Simulation summary

* HfSrBaS4 (I4mm, tetragonal): r2SCAN+rVV10 hole effective mass in the ab plane 1.5 m_e, hole eff. mass (c direction) 0.52 m_e
* Ba3Sb2O8 (R-3m, rhombohedral): r2SCAN number of 2p electrons per oxygen atom in filled states 5.2, barycentre of the filled part of the O 2p band referenced to the valence band edge Ev -1.25 eV
* Sn2ZrSc3N2 (P3m1, trigonal): r2SCAN interband ε2 averaged over 800–2500 nm 32
* BaNaAsO4 (P3m1, trigonal): r2SCAN shifted to the HSE06 gap ordinary-ray index of refraction at a wavelength of 589 nm 1.72, refractive index along the c axis at 589 nm 1.76
* ZnScY (P63/mmc, hexagonal): r2SCAN ε″ (interband, 0.5 eV) 59, ε″ (interband, 0.75 eV) 41, ε″ (interband, 1 eV) 54, ε″ (interband, 1.25 eV) 30, ε″ (interband, 1.5 eV) 19, ε″ (interband, 2 eV) 8.9
* Y5Ca (Amm2, orthorhombic): r2SCAN formation energy from the elements 0.04 eV per atom
* VP2O7 (P21/c, monoclinic): r2SCAN+U Vzz(V) 6.77 ×10²¹ V/m², quadrupole asymmetry parameter for vanadium 0.04, unsigned quadrupole coupling constant (QCC) of V 8.51 MHz, highest NQR transition frequency for V 1.82 MHz
* CaRe2O8 (P-3m1): r2SCAN+rVV10 V/N 15.4 Å^3/atom
* GaAu2Sr6 (Fmmm, orthorhombic): r2SCAN+rVV10 L* (CIELAB colour) 86, a* value -9, CIELAB b* (+ yellow, − blue) 14, colour coordinate C* (CIELAB) 17
* Al2IrFe (P4/mmm, tetragonal), recoil-free γ-ray resonance absorption by iridium-193: r2SCAN δ(Ir) relative to metallic Ir -0.14 mm/s
* C18H26Mo4N6O14 (P-1): HSE06 computed band gap 3.83 eV
* Rb5(HF2)F4·2H2O (Pccn, orthorhombic): r2SCAN distance between the nearest oxygen and hydrogen atoms 0.99 Å, distance between the nearest hydrogen and fluorine atoms 1.14 Å, distance between the nearest rubidium and fluorine atoms 2.73 Å
* Ir2BaB2 (Fddd, orthorhombic): r2SCAN mean Bader charge on barium atoms 1.30 e, mean Bader charge on iridium atoms -0.69 e, mean Bader charge on boron atoms 0.04 e
* Zr4C2ON (P2/m, monoclinic): r2SCAN stiffness coefficient c46 17.8 GPa
* VPbTlBr6 (P312, trigonal): r2SCAN+U+rVV10 magnetic moment per atom 0.22 μ_B/atom
* IrBiY2O8 (Cmmm, orthorhombic): r2SCAN conduction-band density-of-states effective mass 10 m_e, effective DOS Nc (T = 300 K) 8.1e+20 cm^-3, ΔE to next CB (same spin) 0.00 eV, effective mass of holes 6.1 m_e, hole density-of-states effective mass 7.9 m_e, valence band effective density of states Nv at 300 K 5.6e+20 cm^-3